First-principles data

formula  symmetry  method  magnetization M [μ_B/atom]
Zr9Ga7  P312  DFT-r2SCAN  0.0